SnY2N (P6_3/mmc, no. 194) was studied in r²SCAN, where its field gradient Vzz (Y) equals 1.11 ×10²¹ V/m², its field gradient's asymmetry (Y) equals 0.00, its field gradient Vzz (Sn) equals -35.5 ×10²¹ V/m², its field gradient's asymmetry (Sn) equals 0.00, its field gradient Vzz (N) equals 0.20 ×10²¹ V/m² and its field gradient's asymmetry (N) equals 0.00.
Within r²SCAN, Cu3PtNi2 (R-3m, no. 166) is found to have a field gradient Vzz (Cu) of 2.28 ×10²¹ V/m², a field gradient's asymmetry (Cu) of 0.74, a quadrupole coupling size (Cu) of 12.1 MHz and a highest NQR line (Cu) of 6.60 MHz.
Within r²SCAN, Al5AuPtCa (Imm2, no. 44) is found to have a field gradient Vzz (Ca) of 3.68 ×10²¹ V/m², a field gradient's asymmetry (Ca) of 0.18, a quadrupole coupling size (Ca) of 3.63 MHz and a highest NQR line (Ca) of 0.776 MHz.
Within r²SCAN, BiBa2TlO6 (C2/m, no. 12) is found to have a field gradient Vzz (Tl) of 4.29 ×10²¹ V/m², a field gradient's asymmetry (Tl) of 0.96, a field gradient Vzz (Ba) of -5.47 ×10²¹ V/m², a field gradient's asymmetry (Ba) of 0.66, a quadrupole coupling size (Ba) of 31.2 MHz and a highest NQR line (Ba) of 16.7 MHz.
InCd2Ca (Cmcm, no. 63) was studied in r²SCAN, where its field gradient Vzz (Ca) equals 1.00 ×10²¹ V/m², its field gradient's asymmetry (Ca) equals 0.18, its quadrupole coupling size (Ca) equals 0.985 MHz, its highest NQR line (Ca) equals 0.210 MHz, its field gradient Vzz (Cd) equals -3.71 ×10²¹ V/m² and its field gradient's asymmetry (Cd) equals 0.13.
vacancy-ordered double perovskite TiRb2I6 was studied in r²SCAN+rVV10, where its field gradient Vzz (Rb) equals 0.00 ×10²¹ V/m², its field gradient Vzz (Ti) equals 0.00 ×10²¹ V/m², its field gradient Vzz (I) equals 28.5 ×10²¹ V/m², its field gradient's asymmetry (I) equals 0.00, its quadrupole coupling size (I) equals 474 MHz and its highest NQR line (I) equals 142 MHz.
Within r²SCAN, Ag2S (silver sulphide) (Cmcm, no. 63) is found to have a field gradient Vzz (S) of -1.47 ×10²¹ V/m², a field gradient's asymmetry (S) of 0.19, a quadrupole coupling size (S) of 2.47 MHz and a highest NQR line (S) of 1.24 MHz.
Within r²SCAN, Ni8ZnSi2 (Immm) is found to have a field gradient Vzz (Zn) of 0.51 ×10²¹ V/m², a field gradient's asymmetry (Zn) of 0.76, a quadrupole coupling size (Zn) of 1.51 MHz, a highest NQR line (Zn) of 0.416 MHz, a field gradient Vzz (Si) of -1.03 ×10²¹ V/m² and a field gradient's asymmetry (Si) of 0.54.
ZnCsBr3 (C2/m, no. 12) was studied in r²SCAN+rVV10, where its field gradient Vzz (Cs) equals 3.82 ×10²¹ V/m², its field gradient's asymmetry (Cs) equals 0.59, its quadrupole coupling size (Cs) equals 0.316 MHz, its highest NQR line (Cs) equals 0.065 MHz, its field gradient Vzz (Zn) equals 3.51 ×10²¹ V/m² and its field gradient's asymmetry (Zn) equals 0.83.
TiSb (titanium monoantimonide) (P6_3/mmc, no. 194) was studied in r²SCAN, where its field gradient Vzz (Ti) equals -1.83 ×10²¹ V/m², its field gradient's asymmetry (Ti) equals 0.00, its quadrupole coupling size (Ti) equals 10.9 MHz and its highest NQR line (Ti) equals 2.34 MHz.
Within r²SCAN, Al2ZnSe3S (P1, no. 1) is found to have a field gradient Vzz (Zn) of 0.90 ×10²¹ V/m², a field gradient's asymmetry (Zn) of 0.62, a quadrupole coupling size (Zn) of 2.65 MHz, a highest NQR line (Zn) of 0.747 MHz, a field gradient Vzz (S) of -8.15 ×10²¹ V/m² and a field gradient's asymmetry (S) of 0.19.
Within r²SCAN, Ca3AlN3 (Cmce) is found to have a field gradient Vzz (Al) of 1.73 ×10²¹ V/m², a field gradient's asymmetry (Al) of 0.38, a quadrupole coupling size (Al) of 6.15 MHz and a highest NQR line (Al) of 1.80 MHz.
NaBa3BiO6 (R-3c) was studied in r²SCAN, where its field gradient Vzz (Na) equals -1.06 ×10²¹ V/m², its field gradient's asymmetry (Na) equals 0.00, its quadrupole coupling size (Na) equals 2.65 MHz, its highest NQR line (Na) equals 1.33 MHz, its field gradient Vzz (Ba) equals -9.80 ×10²¹ V/m² and its field gradient's asymmetry (Ba) equals 0.58.
YSn (Cmcm) was studied in r²SCAN, where its field gradient Vzz (Sn) equals -15.8 ×10²¹ V/m² and its field gradient's asymmetry (Sn) equals 0.20.
Within r²SCAN, Ag3(AsO4)2 (P-1) is found to have a field gradient Vzz (As) of 6.79 ×10²¹ V/m², a field gradient's asymmetry (As) of 0.99, a quadrupole coupling size (As) of 51.1 MHz and a highest NQR line (As) of 29.4 MHz.
Within r²SCAN+rVV10, Bi2MgSrRb2 (Pmc2_1, no. 26) is found to have a field gradient Vzz (Sr) of 2.12 ×10²¹ V/m², a field gradient's asymmetry (Sr) of 0.13, a quadrupole coupling size (Sr) of 15.7 MHz, a highest NQR line (Sr) of 2.61 MHz, a field gradient Vzz (Mg) of -0.67 ×10²¹ V/m² and a field gradient's asymmetry (Mg) of 0.85.